Computed values

Calculations on gaseous NiO2 (name: nickel dioxide) with CCSD(T)//ωB97X-D3(BJ) (remark: not checked against measurements; a large triples correction; a ground state's spin is unsure) yield a vertical electron affinity EA_v of 3.40 eV, an electron affinity (adiabatic) of 3.66 eV and a first VDE of the corresponding monoanion of 3.58 eV.
Calculations on an adlayer of atomic O on Si-terminated PtSi(011) (axes b < a < c) (1.58 nm² cell) with RPBE//rev-vdW-DF2 (remark: not checked against measurements) yield a mean energy of formation per adsorbate from O₂(g) at 0.6 per nm² of -2.47 eV.
With ωB97M-V//ωB97X-D3(BJ), we obtain for the gas-phase dissociation Si(CH2tBu)(OMe)3⁺ → Si(OMe)3⁺ + CH2tBu (remark: not checked against measurements) an E_diss at 0 K of 1.22 eV.
Calculations on the bcc W(110) / Rh2Si-terminated MnP-type RhSi(101) junction (listed from the bottom up, matched at 11:3 surface cells, strained by up to 2.2%, each crystal's close-packed rows turned from the last one's by 4°) with r2SCAN + Landauer transport (remark: this method missed its lab check on sharp joins of pure metals; an idealized interface; may not be converged; sensitive to the cell, as the crystal has few channels) yield an ASR (area-specific resistance) of 5.68 fΩ m², a ⟨R⟩ for electrons impinging from the bottom W lead of 85.7 %, a R̄ (incident from the upper RhSi) of 43.1 % and a conductance per area from the Landauer formula of 0.1135 ×10¹⁵ S/m².
Calculations on gaseous SbCl2(OEt)⁺ (doublet, cation of: dichloro(ethoxo)antimony) with ωB97X-D3(BJ) (remark: the ion is at best metastable) yield a Hirshfeld partial charge on antimony of 0.73 e, a net charge on each Cl atom from Hirshfeld population analysis of -0.06 e, a partial charge of the coordinated ethoxy group in the Hirshfeld scheme of 0.38 e, a Sb Hirshfeld spin population of 0.01, a Hirshfeld ρs per Cl atom of 0.00 and an integrated Hirshfeld spin density on the ethoxo ligand of 0.97.
Calculations on anatase TiO2 ((001) film strained 50% of the way to the lattice of SrVO3, space group I41/amd) with r2SCAN+rVV10 (remark: not checked against measurements) yield an energy cost of straining the stress-free cell of 2.2 meV per formula unit, a mean in-plane stress σ∥ (tension positive) of 1.8 GPa and a biaxial strain (positive = tensile) of 0.58 %.
Calculations on the (22-41) twin boundary in WC-type WC with PBEsol + Landauer transport (remark: the same calculation in r2SCAN missed its lab check on pure metals' clean boundaries) yield an ASR (area-specific resistance) of 12.0 fΩ m², a mean electron reflection probability of 78.5 % and a conductance per area from the Landauer formula of 0.06528 ×10¹⁵ S/m².
Calculations on atomic I adsorbed on Ni-terminated δ-Ni2Si(100) (axes b < a < c) with rev-vdW-DF2 yield a ΔE_ZPE upon adsorption of 0.02 eV, a net QTAIM charge on the adsorbate of -0.22 e, a ΔΦ upon adsorption (1 adsorbate per 1.05 nm²) of 0.09 eV and a highest unscaled harmonic adsorbate frequency ω_max of 113 cm⁻¹.
Calculations on gaseous CrO (name: chromium monoxide) with binary-encounter-Bethe (BEB) theory on Hartree-Fock orbitals with an ωB97M-V threshold (remark: not checked against measurements; Hartree-Fock's electronic state may differ from DFT's) yield a total electron ionization cross section at 70 eV of 4.72 Å², a total electron ionization cross section at 100 eV of 4.76 Å², a total electron ionization cross section at 200 eV of 4.11 Å², a total electron ionization cross section at 500 eV of 2.65 Å² and a total electron ionization cross section at 1000 eV of 1.68 Å².
With r2SCAN+rVV10, we obtain for the etch step *TiBr + HBr(g) → *TiBr-Br + H (on 1 O) (HBr splitting its H-Br bond; once the site has reacted with 1 HBr) on pristine rutile TiO₂(110) (1.15 nm² cell) (remark: sensitive to the slab's thickness) a zero-point correction to the adsorption energy before reaction of 0.06 eV.
With r2SCAN with half a core hole, we obtain for an O atom (neighbours Ga at 1.98 Å (which has 5 O), In at 2.08 Å (4 O), In at 2.16 Å (6 O), In at 2.32 Å (7 O); 4.0 Å from the defect) at an O vacancy (charge +2; the missing O was bonded to 1 In, 2 Ga and 1 Zn; nearest metals Ga at 2.2 Å, Ga at 2.2 Å, In at 2.3 Å, Zn at 2.7 Å and In at 3.3 Å) in amorphous-phase InGaZnO₄ (remark: such values missed their lab check; a learned potential made the glass) a defect-induced shift of the same atom's O K-edge onset of 0.16 eV and an O K-edge XAS spectral centroid relative to that of the same atom in the absence of the defect of -0.01 eV.
With r²SCAN, we obtain for near-interface regular In–O bond, a-SiO₂ on a-InGaZnO₄ (1.8 Å into the amorphous InGaZnO4 from interface 1, total charge 0, reaction: In-O + H2 → In-H + H-O) (remark: one path at one site in one model; not checked against measurements) an initial-state energy relative to the isolated neutral site and gas-phase H₂ of 0.83 eV, a saddle-point energy relative to the neutral site and H₂ at infinite separation of 1.09 eV and a final-state energy relative to the isolated neutral site and gas-phase H₂ of 1.03 eV.